{"formula": "amorphous In-Ga oxide (In:Ga = 1:5)", "case": "Ga atom (neighbours O at 1.85, 1.86, 1.90 and 2.21 Å; H at 1.67 Å; nearest metal Ga at 2.94 Å; 1.67 Å from the defect) at an O vacancy holding two H (charge 0; as two H on metals; the missing O was bonded to 3 Ga; nearest metals Ga at 1.9 Å, Ga at 1.9 Å, Ga at 2.1 Å, Ga at 3.1 Å and Ga at 3.6 Å)", "xc": "HSE06 on r²SCAN geometries", "remark": "such values missed their lab check; a learned potential made the glass", "⁷¹Ga QCC (C_Q) [MHz]": 15.4, "quadrupole asymmetry parameter η": 0.74}
{"formula": "amorphous In-Ga mixed oxide with a molar In-to-Ga ratio of 1:2", "case": "Ga atom (bonded to 5 O; 3.83 Å from the defect) at an O vacancy with one H 2.3 Å away (charge -1; as H on metal; the missing O was bonded to 1 In and 3 Ga; the metals nearest to the vacant site are Ga at 1.6 Å, Ga at 1.7 Å, Ga at 2.3 Å, In at 2.7 Å and Ga at 3.3 Å)", "xc": "r2SCAN", "remark": "such values missed their lab check; a learned potential made the glass; metals trap two of the electrons, and in HSE06 such forms are almost never as stable as charge +1; the sign means little, as η is near 1", "⁷¹Ga QCC (C_Q) [MHz]": -16.5, "quadrupole asymmetry parameter η": 0.92}
{"formula": "amorphous Ga-Zn oxide (Ga:Zn = 5:1)", "case": "Ga atom (bonded to 4 O; 2.58 Å from the defect) at an O vacancy (charge +2; the missing O was bonded to 3 Ga; nearest metals Ga at 2.1 Å, Ga at 2.6 Å, Ga at 2.7 Å, Ga at 2.9 Å and Ga at 3.8 Å)", "xc": "LAK on r²SCAN geometries", "remark": "such values missed their lab check; a learned potential made the glass; includes a lasting rearrangement of the glass", "⁷¹Ga QCC (C_Q) [MHz]": -34.7}
{"formula": "amorphous In-Ga-Zn oxide (In:Ga:Zn = 1:4:1)", "case": "Ga atom (bonded to 4 O; 3.95 Å from the defect) at interstitial H (charge -1; as a hydroxyl; nearest metals Zn at 2.3 Å, Ga at 2.3 Å, In at 2.5 Å, Ga at 2.8 Å and Ga at 3.0 Å)", "xc": "LAK on r²SCAN geometries", "remark": "such values missed their lab check; a learned potential made the glass; metals trap two of the electrons, and in HSE06 such forms are almost never as stable as charge +1; the sign means little, as η is near 1", "⁷¹Ga QCC (C_Q) [MHz]": -9.3}